{"compound": "low-density amorphous InGaZnO4 (4.75 g/cm³)", "system": "O atom (bonded to 2 In and 1 Zn; 3.25 Å from the defect) at interstitial H (charge -1; as a hydroxyl; nearest metals Ga at 2.4 Å, Zn at 2.7 Å, In at 2.7 Å, In at 2.9 Å and Ga at 2.9 Å)", "method": "r²SCAN", "remark": "such values missed their lab check; a learned potential made the glass; it may ionize in a larger cell; metals trap two of the electrons, and in HSE06 such forms are almost never as stable as charge +1", "¹⁷O quadrupolar coupling constant C_Q [MHz]": 5.05, "quadrupole asymmetry parameter η": 0.44}